DFT results

We ran Boltzmann equation in PET-MAD, on a structure that the potential relaxed and DFT didn't on AsKMg (space group P4/nmm) (temperature: 300) and found that its orientationally averaged κph at T = 300 K from the BTE with MLIP force constants is 4.20 W m-1 K-1, its κph at 300 K along the most thermally conductive direction, from the BTE using a machine learning potential (MLP) is 5.44 W m-1 K-1, its lattice contribution to the thermal conductivity at 300 K, minimized over direction (Boltzmann equation, ML interatomic potential) is 1.73 W m-1 K-1, its κph anisotropy ratio (max/min, 300 K, MLFF + BTE) is 3.15, its isotopically pure mean κL at 300 K (MLIP, BTE) is 4.27 W m-1 K-1 and its phonon ⟨Γ/ω⟩ at 300 K (MLIP, BTE) is 1.51 %.
When yttrium orthoborate (space group C2/c) (temperature: 300) is calculated with Boltzmann equation in PET-MAD, on a structure that the potential relaxed and DFT didn't, the orientationally averaged κph at T = 300 K from the BTE with MLIP force constants is 6.38 W m-1 K-1, the κph at 300 K along the most thermally conductive direction, from the BTE using a machine learning potential (MLP) is 7.26 W m-1 K-1, the lattice contribution to the thermal conductivity at 300 K, minimized over direction (Boltzmann equation, ML interatomic potential) is 5.79 W m-1 K-1, the κph anisotropy ratio (max/min, 300 K, MLFF + BTE) is 1.25, the isotopically pure mean κL at 300 K (MLIP, BTE) is 6.39 W m-1 K-1 and the phonon ⟨Γ/ω⟩ at 300 K (MLIP, BTE) is 1.70 %.